{"compound": "Sc2BAlN4", "space_group": "P3m1", "method": "DFT (r2SCAN)", "calculated bandgap energy [eV]": 2.8}
{"compound": "Au3Pd2 intermetallic", "space_group": "Immm", "method": "DFT-PBEsol", "calculated bandgap energy [eV]": 0.0}
{"compound": "IrNi5 intermetallic", "space_group": "Cmmm", "method": "PBEsol+DMFT", "calculated bandgap energy [eV]": 0.0}
{"compound": "cesium rubidium hafnium bromide (CsRbHfBr6)", "space_group": "I-4", "method": "DFT (LDA)", "calculated bandgap energy [eV]": 3.1}
{"compound": "B5N3PAs", "space_group": "Imm2", "system": "applied [001]–[100] shear of +2.25%", "method": "hybrid DFT (HSE06)", "calculated bandgap energy [eV]": 1.2}
{"compound": "scandium indium lead iodide (ScInPbI6)", "space_group": "P312", "method": "hybrid DFT (HSE06)", "calculated bandgap energy [eV]": 3.0}
{"compound": "antifluorite rubidium telluride", "observed": "Rb2Te (phase not stated): band gap = 3.3 eV", "method": "hybrid DFT (HSE06)", "calculated bandgap energy [eV]": 2.7}
{"compound": "aluminum tungsten oxide (Al2WO6)", "space_group": "P-31m", "system": "P = 2.5 GPa", "method": "DFT (r2SCAN)", "calculated bandgap energy [eV]": 2.8}
{"compound": "Ca3Sb2S4Te2", "space_group": "R-3m", "system": "(0001) in-plane biaxial strain of +0.75%", "method": "TPSS", "calculated bandgap energy [eV]": 1.0}
{"compound": "TaPd2Al intermetallic", "space_group": "P4/mmm", "system": "(001) in-plane biaxial strain of +2%", "method": "hybrid DFT (HSE06)", "calculated bandgap energy [eV]": 0.0}
{"compound": "Sr4ZnCdBi4 intermetallic", "space_group": "Cm", "system": "(001) in-plane biaxial strain of +3.6%", "method": "hybrid DFT (HSE06)", "calculated bandgap energy [eV]": 0.3}
{"compound": "Si2TeS3", "space_group": "Cm", "method": "rVV10", "calculated bandgap energy [eV]": 1.5}
{"compound": "ilmenite CdSnO3", "space_group": "R-3", "observed": "band gap = 3.07 eV (ilmenite)", "method": "GW (G0W0 from PBE)", "calculated bandgap energy [eV]": 2.3}
{"compound": "YZnNiPb2 intermetallic", "space_group": "I-4m2", "method": "DFT-PBEsol", "calculated bandgap energy [eV]": 0.0}
{"compound": "Al2TeSe4", "space_group": "I4/m", "system": "under uniaxial strain of -2% in the [110] direction", "method": "GW (G0W0 from HSE06)", "calculated bandgap energy [eV]": 2.7}
{"compound": "Rb2SrPb2Se4", "space_group": "C2/m", "method": "hybrid DFT (HSE06)", "calculated bandgap energy [eV]": 1.7}